Calculated properties

| Formula | System | Functional | Remark | Result |
|---|---|---|---|---|
| amorphous InGaZnO4 with a low mass density of 4.75 g cm⁻³ | O atom (bonded to 1 Ga and 2 Zn; 3.79 Å from the defect) at interstitial H (charge +1; as a hydroxyl; nearest metals Zn at 2.4 Å, In at 2.5 Å, Zn at 2.8 Å, Zn at 2.9 Å and Ga at 3.2 Å) | HSE06 on r2SCAN geometries | such values missed their lab check; a learned potential made the glass; includes a lasting rearrangement of the glass; the sign means little, as η is near 1 | NQCC C_Q for ¹⁷O 4.02 MHz |
| amorphous In-Ga-Zn oxide (In:Ga:Zn = 4:1:1) | O atom (neighbours Ga at 1.88 Å (which has 5 O), In at 2.03 Å (5 O), In at 2.15 Å (6 O); 2.77 Å from the defect) at interstitial H (charge -1; as H on metal; nearest metals Zn at 1.8 Å, In at 1.8 Å, In at 2.8 Å, Ga at 2.9 Å and In at 3.0 Å) | LAK on r2SCAN geometries | such values missed their lab check; a learned potential made the glass; usually not the lowest form at this charge | NQCC C_Q for ¹⁷O 5.23 MHz; EFG asymmetry parameter η 0.39 |
| amorphous In-Ga-Zn-O (In:Ga:Zn = 3:1:1) | O atom (bonded to 3 In and 1 Zn at 1.99 to 2.27 Å), defect-free, melt-quenched sample 4 | r2SCAN | such values missed their lab check; a learned potential made the glass | NQCC C_Q for ¹⁷O -3.20 MHz; EFG asymmetry parameter η 0.33 |
| amorphous In-Ga-Zn-O (In:Ga:Zn = 1:1:2) | O atom (bonded to 2 Ga and 1 Zn at 1.81 to 2.03 Å), defect-free, melt-quenched sample 1 | HSE06 on r2SCAN geometries | such values missed their lab check; a learned potential made the glass | NQCC C_Q for ¹⁷O 5.64 MHz |
| a-In-Zn-O (cation ratio In:Zn = 1:1) | O atom (bonded to 1 In and 2 Zn; 3.95 Å from the defect) at interstitial H (charge -1; as a hydroxyl; nearest metals Zn at 2.7 Å, In at 2.7 Å, In at 2.8 Å, Zn at 2.8 Å and In at 3.0 Å) | LAK on r2SCAN geometries | such values missed their lab check; a learned potential made the glass; it may ionize in a larger cell; metals trap two of the electrons, and in HSE06 such forms are almost never as stable as charge +1; includes a lasting rearrangement of the glass | NQCC C_Q for ¹⁷O 3.11 MHz |
| amorphous In-Ga-Zn-O (In:Ga:Zn = 5:1:3) | O atom (bonded to 2 In and 2 Zn; 3.33 Å from the defect) at interstitial H (charge +1; as a hydroxyl; nearest metals In at 2.3 Å, In at 2.5 Å, In at 2.6 Å, Ga at 2.6 Å and In at 3.2 Å) | r2SCAN | such values missed their lab check; a learned potential made the glass | NQCC C_Q for ¹⁷O -2.77 MHz; EFG asymmetry parameter η 0.55 |
| amorphous In-Ga-Zn-O (In:Ga:Zn = 2:3:1) | O atom (of a hydroxyl; neighbours Ga at 2.01 Å (which has 5 O), Ga at 2.10 Å (5 O), Ga at 2.17 Å (5 O); H at 0.969 Å; 0.97 Å from the defect) at an O vacancy holding two H (charge +2; as one H on metal and a hydroxyl; the missing O was bonded to 1 In and 2 Ga; nearest metals Ga at 2.0 Å, In at 2.0 Å, Ga at 2.5 Å, Zn at 3.5 Å and Ga at 3.5 Å) | LAK on r2SCAN geometries | such values missed their lab check; a learned potential made the glass | NQCC C_Q for ¹⁷O -6.37 MHz; EFG asymmetry parameter η 0.39 |
| amorphous In-Ga-Zn-O (In:Ga:Zn = 1:3:2) | O atom (bonded to 2 In and 1 Ga at 1.84 to 2.15 Å), defect-free, melt-quenched sample 2 | HSE06 on r2SCAN geometries | such values missed their lab check; a learned potential made the glass | NQCC C_Q for ¹⁷O 5.66 MHz |